Relaxed structures from a DFT study of Al on Ge's site at the Lomer edge dislocation in Ge (Fd-3m)

They can include metastable forms and reference structures, such as a clean host or a free molecule. Learned potentials proposed many of the starting structures, and made any amorphous part.

The defect in the dipole's cell (AlGe559, charge +1), relaxed in r2SCAN:
560
Lattice="19.962 -20.1924 -2.0262 19.9653 20.1924 1.9898 0 0 16.0607" pbc="T T T"
Ge 30.611 -4.767 -0.052
Ge 33.415 -0.55 -0.051
Ge 20.053 -18.037 -0.02
Ge 22.156 -16.592 -0.023
Ge 18.177 -16.546 -0.02
Ge 20.502 -12.27 -0.022
Ge 24.509 -12.27 -0.026
Ge 16.601 -12.208 -0.018
Ge 12.664 -12.084 -0.015
Ge 10.648 -10.765 -0.009
Ge 14.674 -10.766 -0.016
Ge 18.574 -10.79 -0.02
Ge 22.509 -10.817 -0.026
Ge 26.574 -10.843 -0.028
Ge 8.64 -6.778 -0.006
Ge 12.639 -6.777 -0.012
Ge 16.523 -6.61 -0.017
Ge 20.403 -6.486 -0.024
Ge 24.442 -6.441 -0.028
Ge 28.58 -6.299 -0.014
Ge 32.645 -6.301 -0.017
Ge 10.641 -5.484 -0.008
Ge 6.772 -5.273 -0.006
Ge 14.511 -5.271 -0.011
Ge 18.363 -5.055 -0.02
Ge 22.346 -5.027 -0.025
Ge 26.415 -4.945 -0.036
Ge 34.807 -4.948 -0.042
Ge 9.392 -1.319 -0.009
Ge 11.886 -1.32 -0.006
Ge 5.635 -0.827 -0.003
Ge 15.643 -0.826 -0.016
Ge 1.606 -0.748 -0.001
Ge 19.681 -0.746 -0.02
Ge 23.728 -0.687 -0.025
Ge 37.496 -0.689 -0.038
Ge 27.816 -0.55 -0.045
Ge 19.682 -19.444 1.987
Ge 22.342 -15.159 1.985
Ge 18.367 -15.13 1.988
Ge 20.403 -13.697 1.985
Ge 24.429 -13.738 1.982
Ge 16.529 -13.579 1.99
Ge 10.642 -9.428 1.997
Ge 14.669 -9.425 1.99
Ge 18.573 -9.396 1.988
Ge 22.512 -9.364 1.982
Ge 26.576 -9.344 1.984
Ge 30.61 -9.332 1.98
Ge 8.626 -8.11 2.002
Ge 12.662 -8.109 1.997
Ge 16.6 -7.981 1.991
Ge 20.501 -7.914 1.985
Ge 24.511 -7.912 1.979
Ge 28.581 -7.826 1.978
Ge 10.639 -4.182 1.999
Ge 6.863 -3.911 2.002
Ge 14.415 -3.91 1.996
Ge 18.168 -3.638 1.985
Ge 22.16 -3.592 1.981
Ge 26.281 -3.487 1.975
Ge 34.946 -3.491 1.971
Ge 30.616 -3.263 1.971
Ge 8.866 -2.608 1.998
Ge 12.413 -2.608 2.002
Ge 5.186 -2.224 2.004
Ge 16.095 -2.221 1.993
Ge 20.054 -2.152 1.989
Ge 24.082 -2.105 1.983
Ge 37.143 -2.107 1.969
Ge 28.253 -1.961 1.97
Ge 32.976 -1.963 1.964
Ge 8.274 1.967 2.002
Ge 13.008 1.966 1.996
Ge 4.109 2.109 2.005
Ge 17.178 2.107 1.993
Ge 21.203 2.153 1.988
Ge 25.157 2.223 1.985
Ge 36.074 2.226 1.972
Ge 28.844 2.605 1.97
Ge 32.389 2.605 1.974
Ge 10.64 3.239 1.998
Ge 6.304 3.494 2.001
Ge 14.98 3.491 1.997
Ge 19.098 3.595 1.995
Ge 23.087 3.641 1.993
Ge 26.842 3.909 1.982
Ge 34.392 3.909 1.975
Ge 30.617 4.181 1.977
Ge 8.624 7.83 1.999
Ge 12.668 7.828 1.997
Ge 16.745 7.918 1.995
Ge 20.754 7.916 1.992
Ge 24.655 7.98 1.986
Ge 28.592 8.107 1.981
Ge 10.645 9.341 1.996
Ge 14.679 9.346 1.995
Ge 18.745 9.369 1.994
Ge 22.682 9.397 1.989
Ge 26.586 9.424 1.987
Ge 24.726 13.579 1.987
Ge 16.817 13.746 1.993
Ge 20.851 13.7 1.992
Ge 22.89 15.132 1.989
Ge 18.912 15.16 1.989
Ge 20.052 -18.037 3.995
Ge 22.155 -16.593 3.992
Ge 18.175 -16.548 3.994
Ge 20.502 -12.27 3.993
Ge 24.507 -12.273 3.991
Ge 16.601 -12.208 3.997
Ge 12.664 -12.084 4.001
Ge 10.648 -10.765 4.006
Ge 14.674 -10.766 3.999
Ge 18.573 -10.79 3.996
Ge 22.509 -10.817 3.99
Ge 26.571 -10.848 3.99
Ge 8.64 -6.778 4.009
Ge 12.639 -6.777 4.003
Ge 16.523 -6.61 3.998
Ge 20.403 -6.486 3.991
Ge 24.438 -6.446 3.988
Ge 28.565 -6.304 3.986
Ge 32.659 -6.307 3.983
Ge 10.64 -5.484 4.007
Ge 6.772 -5.273 4.009
Ge 14.511 -5.271 4.004
Ge 18.363 -5.055 3.995
Ge 22.346 -5.027 3.991
Ge 34.814 -4.952 3.98
Ge 26.409 -4.948 3.985
Ge 30.612 -4.766 3.989
Ge 9.392 -1.319 4.006
Ge 11.885 -1.32 4.009
Ge 5.633 -0.827 4.012
Ge 15.644 -0.826 4
Ge 1.603 -0.749 4.013
Ge 19.683 -0.746 3.995
Ge 23.732 -0.689 3.99
Ge 37.493 -0.691 3.978
Ge 27.84 -0.553 3.982
Ge 33.391 -0.553 3.976
Ge 13.418 0.55 4.004
Ge 7.862 0.55 4.009
Ge 3.759 0.691 4.012
Ge 17.526 0.69 4.001
Ge 21.576 0.747 3.998
Ge 25.615 0.827 3.993
Ge 35.618 0.828 3.979
Ge 29.37 1.32 3.982
Ge 31.864 1.32 3.985
Ge 10.643 4.775 4.006
Ge 6.439 4.957 4.008
Ge 14.849 4.954 4.004
Ge 18.912 5.029 4.001
Ge 22.891 5.056 3.998
Ge 26.744 5.27 3.988
Ge 34.483 5.272 3.982
Ge 30.615 5.483 3.985
Ge 8.594 6.31 4.006
Ge 12.693 6.308 4.004
Ge 16.822 6.449 4.003
Ge 20.853 6.489 4.002
Ge 24.733 6.61 3.995
Ge 28.616 6.776 3.99
Ge 32.616 6.777 3.983
Ge 14.682 10.844 4.007
Ge 18.745 10.822 4.001
Ge 22.682 10.791 3.996
Ge 26.582 10.765 3.994
Ge 24.654 12.208 3.994
Ge 16.746 12.275 3.999
Ge 20.754 12.272 3.998
Ge 12.677 12.364 4.001
Ge 23.078 16.549 3.997
Ge 19.096 16.594 3.998
Ge 21.201 18.037 3.995
Ge 19.682 -19.444 6.003
Ge 22.34 -15.161 6
Ge 18.366 -15.131 6.001
Ge 20.403 -13.697 6
Ge 24.427 -13.741 5.998
Ge 16.529 -13.579 6.005
Ge 10.642 -9.428 6.012
Ge 14.669 -9.425 6.006
Ge 18.573 -9.396 6.003
Ge 22.511 -9.365 5.997
Ge 26.577 -9.341 5.996
Ge 30.61 -9.333 5.994
Ge 8.626 -8.11 6.017
Ge 12.662 -8.108 6.012
Ge 16.6 -7.981 6.007
Ge 20.501 -7.914 6
Ge 24.51 -7.913 5.997
Ge 28.586 -7.82 5.995
Ge 10.639 -4.182 6.014
Ge 6.862 -3.911 6.017
Ge 14.415 -3.91 6.011
Ge 18.169 -3.638 6.001
Ge 22.161 -3.593 5.997
Ge 26.28 -3.488 5.995
Ge 34.947 -3.493 5.991
Ge 30.616 -3.241 5.994
Ge 8.865 -2.608 6.013
Ge 12.413 -2.608 6.017
Ge 5.185 -2.224 6.019
Ge 16.095 -2.221 6.009
Ge 20.054 -2.152 6.005
Ge 24.081 -2.104 6
Ge 37.143 -2.107 5.986
Ge 28.251 -1.962 5.997
Ge 32.978 -1.963 5.99
Ge 8.274 1.966 6.017
Ge 13.008 1.966 6.011
Ge 4.108 2.108 6.02
Ge 17.178 2.107 6.008
Ge 21.204 2.152 6.003
Ge 25.161 2.22 6
Ge 36.068 2.223 5.987
Ge 28.843 2.607 5.99
Ge 32.39 2.607 5.994
Ge 10.639 3.238 6.013
Ge 6.303 3.493 6.016
Ge 14.98 3.49 6.012
Ge 19.099 3.594 6.01
Ge 23.089 3.639 6.007
Ge 26.842 3.91 5.998
Ge 34.392 3.912 5.99
Ge 30.617 4.182 5.994
Ge 8.623 7.828 6.015
Ge 12.669 7.826 6.013
Ge 16.748 7.915 6.012
Ge 20.754 7.916 6.008
Ge 24.655 7.98 6.001
Ge 28.593 8.107 5.997
Ge 10.646 9.338 6.012
Ge 14.682 9.341 6.012
Ge 18.746 9.369 6.009
Ge 22.683 9.396 6.004
Ge 26.586 9.424 6.002
Ge 24.726 13.579 6.002
Ge 16.822 13.741 6.009
Ge 20.851 13.699 6.007
Ge 22.889 15.132 6.004
Ge 18.912 15.16 6.005
Ge 20.052 -18.037 8.012
Ge 22.155 -16.593 8.008
Ge 18.177 -16.546 8.008
Ge 20.502 -12.27 8.009
Ge 24.507 -12.273 8.004
Ge 16.601 -12.208 8.013
Ge 12.664 -12.084 8.016
Ge 10.648 -10.765 8.021
Ge 14.674 -10.766 8.014
Ge 18.573 -10.79 8.011
Ge 22.508 -10.818 8.006
Ge 26.571 -10.848 8.003
Ge 8.64 -6.778 8.024
Ge 12.639 -6.777 8.018
Ge 16.523 -6.61 8.013
Ge 20.403 -6.486 8.006
Ge 24.438 -6.446 8.004
Ge 28.565 -6.304 8.005
Ge 32.659 -6.307 8.003
Ge 10.64 -5.484 8.022
Ge 6.772 -5.273 8.024
Ge 14.511 -5.271 8.02
Ge 18.363 -5.055 8.011
Ge 22.346 -5.027 8.007
Ge 34.814 -4.952 8.001
Ge 26.409 -4.948 8.006
Ge 30.612 -4.766 7.998
Ge 9.392 -1.319 8.021
Ge 11.885 -1.32 8.024
Ge 5.633 -0.827 8.027
Ge 15.644 -0.826 8.015
Ge 1.603 -0.749 8.029
Ge 19.683 -0.746 8.011
Ge 23.732 -0.689 8.008
Ge 37.493 -0.691 7.995
Ge 27.84 -0.553 8.01
Ge 33.391 -0.553 8.004
Ge 13.418 0.55 8.019
Ge 7.862 0.55 8.025
Ge 3.759 0.691 8.027
Ge 17.526 0.69 8.017
Ge 21.576 0.747 8.013
Ge 25.615 0.827 8.01
Ge 35.618 0.828 7.995
Ge 29.37 1.32 8
Ge 31.864 1.32 8.003
Ge 10.643 4.773 8.021
Ge 6.439 4.955 8.024
Ge 14.85 4.953 8.019
Ge 18.913 5.027 8.016
Ge 22.891 5.056 8.012
Ge 26.744 5.269 8.005
Ge 34.483 5.272 7.999
Ge 30.615 5.483 8.001
Ge 8.594 6.308 8.022
Ge 12.693 6.306 8.02
Ge 16.824 6.446 8.019
Ge 20.853 6.489 8.016
Ge 24.733 6.609 8.01
Ge 28.616 6.776 8.006
Ge 32.615 6.777 7.999
Ge 14.681 10.847 8.019
Ge 18.746 10.82 8.017
Ge 22.681 10.791 8.012
Ge 26.582 10.765 8.009
Ge 24.654 12.208 8.01
Ge 16.747 12.274 8.017
Ge 20.754 12.272 8.014
Ge 12.671 12.37 8.019
Ge 23.077 16.548 8.013
Ge 19.096 16.593 8.015
Ge 21.2 18.037 8.011
Ge 19.684 -19.445 10.019
Ge 22.342 -15.159 10.016
Ge 18.366 -15.131 10.018
Ge 20.403 -13.697 10.015
Ge 24.429 -13.738 10.013
Ge 16.529 -13.579 10.02
Ge 10.642 -9.428 10.027
Ge 14.669 -9.425 10.021
Ge 18.573 -9.396 10.018
Ge 22.512 -9.364 10.013
Ge 26.576 -9.344 10.008
Ge 30.61 -9.332 10.009
Ge 8.626 -8.11 10.032
Ge 12.662 -8.108 10.027
Ge 16.6 -7.981 10.022
Ge 20.501 -7.914 10.015
Ge 24.511 -7.912 10.014
Ge 28.581 -7.826 10.012
Ge 10.639 -4.182 10.029
Ge 6.862 -3.911 10.032
Ge 14.415 -3.91 10.026
Ge 18.168 -3.638 10.016
Ge 22.16 -3.592 10.014
Ge 26.281 -3.487 10.015
Ge 34.946 -3.491 10.011
Ge 30.616 -3.263 10.016
Ge 8.866 -2.608 10.029
Ge 12.413 -2.608 10.032
Ge 5.186 -2.224 10.035
Ge 16.095 -2.221 10.024
Ge 20.054 -2.152 10.02
Ge 24.082 -2.105 10.018
Ge 37.143 -2.107 10.004
Ge 28.253 -1.962 10.023
Ge 32.976 -1.963 10.017
Ge 8.274 1.966 10.032
Ge 13.008 1.966 10.027
Ge 4.108 2.108 10.035
Ge 17.178 2.107 10.023
Ge 21.203 2.152 10.019
Ge 25.156 2.223 10.015
Ge 36.073 2.226 10.002
Ge 28.844 2.605 10.01
Ge 32.389 2.605 10.014
Ge 10.639 3.238 10.029
Ge 6.304 3.493 10.031
Ge 14.98 3.49 10.028
Ge 19.098 3.594 10.026
Ge 23.087 3.641 10.021
Ge 26.842 3.908 10.013
Ge 34.392 3.909 10.006
Ge 30.617 4.181 10.01
Ge 8.623 7.828 10.029
Ge 12.669 7.826 10.027
Ge 16.748 7.914 10.025
Ge 20.754 7.916 10.023
Ge 24.655 7.979 10.017
Ge 28.592 8.107 10.012
Ge 10.646 9.338 10.029
Ge 14.682 9.341 10.025
Ge 18.746 9.368 10.025
Ge 22.683 9.396 10.019
Ge 26.586 9.424 10.017
Ge 24.726 13.578 10.017
Ge 16.822 13.741 10.026
Ge 20.851 13.699 10.022
Ge 22.889 15.132 10.02
Ge 18.912 15.16 10.023
Ge 20.053 -18.036 12.026
Ge 22.156 -16.593 12.023
Ge 18.175 -16.548 12.024
Ge 20.502 -12.27 12.024
Ge 24.509 -12.27 12.021
Ge 16.601 -12.208 12.028
Ge 12.664 -12.084 12.031
Ge 10.648 -10.766 12.036
Ge 14.674 -10.766 12.029
Ge 18.574 -10.79 12.026
Ge 22.509 -10.817 12.021
Ge 26.574 -10.843 12.02
Ge 8.64 -6.778 12.039
Ge 12.639 -6.777 12.033
Ge 16.523 -6.61 12.028
Ge 20.403 -6.486 12.021
Ge 24.442 -6.441 12.02
Ge 28.579 -6.299 12.005
Ge 32.645 -6.301 12.003
Ge 10.641 -5.484 12.038
Ge 6.772 -5.273 12.04
Ge 14.511 -5.271 12.035
Ge 18.363 -5.055 12.026
Ge 22.346 -5.027 12.023
Ge 26.415 -4.945 12.028
Ge 34.807 -4.948 12.023
Ge 30.611 -4.768 12.039
Ge 9.392 -1.319 12.037
Ge 11.886 -1.32 12.039
Ge 5.635 -0.827 12.042
Ge 15.643 -0.826 12.03
Ge 1.606 -0.748 12.044
Ge 19.681 -0.746 12.026
Ge 23.728 -0.687 12.024
Ge 37.496 -0.689 12.011
Ge 27.815 -0.55 12.037
Ge 33.415 -0.55 12.03
Ge 13.417 0.55 12.035
Ge 7.862 0.55 12.04
Ge 3.76 0.691 12.043
Ge 17.525 0.69 12.032
Ge 21.574 0.746 12.028
Ge 25.61 0.831 12.019
Ge 35.623 0.832 12.005
Ge 29.367 1.309 12.015
Ge 31.867 1.309 12.018
Ge 10.643 4.775 12.036
Ge 6.439 4.957 12.039
Ge 14.849 4.954 12.034
Ge 18.911 5.029 12.032
Ge 22.891 5.055 12.028
Ge 26.744 5.268 12.02
Ge 34.483 5.271 12.014
Ge 30.614 5.483 12.016
Ge 8.593 6.31 12.037
Ge 12.693 6.308 12.036
Ge 16.821 6.449 12.034
Ge 20.853 6.488 12.032
Ge 24.733 6.609 12.025
Ge 28.615 6.776 12.021
Ge 32.616 6.777 12.014
Ge 14.682 10.844 12.03
Ge 18.745 10.822 12.033
Ge 22.681 10.791 12.027
Ge 26.582 10.765 12.024
Ge 24.654 12.207 12.025
Ge 16.746 12.275 12.035
Ge 20.754 12.272 12.029
Ge 12.677 12.364 12.037
Ge 23.078 16.549 12.028
Ge 19.096 16.594 12.031
Ge 21.201 18.037 12.026
Ge 19.684 -19.444 14.033
Ge 22.342 -15.159 14.031
Ge 18.366 -15.131 14.032
Ge 20.403 -13.697 14.03
Ge 24.429 -13.737 14.028
Ge 16.529 -13.579 14.035
Ge 10.642 -9.428 14.043
Ge 14.669 -9.425 14.036
Ge 18.574 -9.396 14.033
Ge 22.513 -9.363 14.028
Ge 26.583 -9.335 14.026
Ge 30.61 -9.325 14.025
Ge 8.626 -8.11 14.047
Ge 12.662 -8.108 14.042
Ge 16.6 -7.981 14.037
Ge 20.501 -7.914 14.03
Ge 24.512 -7.912 14.027
Ge 28.589 -7.81 14.026
Ge 10.64 -4.182 14.044
Ge 6.864 -3.911 14.047
Ge 14.415 -3.91 14.041
Ge 18.167 -3.638 14.031
Ge 22.155 -3.591 14.028
Ge 26.281 -3.46 14.025
Ge 34.945 -3.462 14.021
Al 30.617 -3.208 14.024
Ge 8.867 -2.609 14.044
Ge 12.414 -2.608 14.048
Ge 5.188 -2.224 14.05
Ge 16.094 -2.221 14.039
Ge 20.051 -2.153 14.035
Ge 24.076 -2.109 14.031
Ge 37.149 -2.112 14.017
Ge 28.265 -1.962 14.027
Ge 32.964 -1.962 14.02
Ge 8.274 1.967 14.047
Ge 13.008 1.966 14.042
Ge 17.178 2.107 14.038
Ge 21.203 2.153 14.034
Ge 25.158 2.22 14.03
Ge 36.071 2.224 14.017
Ge 28.846 2.604 14.021
Ge 32.388 2.605 14.024
Ge 10.64 3.239 14.044
Ge 6.304 3.494 14.046
Ge 14.98 3.49 14.043
Ge 19.098 3.595 14.041
Ge 23.089 3.639 14.038
Ge 26.843 3.906 14.028
Ge 34.391 3.908 14.021
Ge 30.617 4.181 14.024
Ge 8.624 7.83 14.045
Ge 12.668 7.828 14.043
Ge 16.745 7.918 14.042
Ge 20.753 7.916 14.038
Ge 24.655 7.98 14.032
Ge 28.592 8.107 14.027
Ge 10.645 9.341 14.045
Ge 14.679 9.346 14.043
Ge 18.745 9.369 14.04
Ge 22.682 9.396 14.035
Ge 26.586 9.424 14.032
Ge 24.726 13.579 14.032
Ge 16.817 13.746 14.042
Ge 20.851 13.7 14.037
Ge 22.89 15.132 14.035
Ge 18.911 15.16 14.038
Ge 4.109 2.109 14.05
Ge 13.417 0.55 16.05
Ge 17.525 0.69 16.047
Ge 21.574 0.746 16.043
Ge 25.61 0.83 16.044
Ge 35.622 0.832 16.03
Ge 29.367 1.309 16.027
Ge 31.866 1.309 16.03
Ge 14.849 4.954 16.05
Ge 18.911 5.029 16.047
Ge 22.891 5.055 16.043
Ge 26.744 5.268 16.033
Ge 34.483 5.271 16.028
Ge 30.614 5.483 16.03
Ge 16.822 6.45 16.049
Ge 20.853 6.489 16.047
Ge 24.733 6.609 16.04
Ge 28.615 6.776 16.036
Ge 32.616 6.777 16.029
Ge 18.744 10.822 16.047
Ge 22.681 10.791 16.042
Ge 26.581 10.765 16.039
Ge 14.675 10.854 16.049
Ge 24.654 12.208 16.04
Ge 16.745 12.276 16.048
Ge 20.753 12.272 16.044
Ge 12.669 12.381 16.05
Ge 23.081 16.549 16.043
Ge 19.102 16.597 16.045
Ge 21.205 18.037 16.041
Ge 7.862 0.55 16.055
Ge 3.76 0.691 16.058
Ge 10.643 4.776 16.051
Ge 6.439 4.957 16.054
Ge 8.594 6.311 16.052
Ge 12.693 6.308 16.05
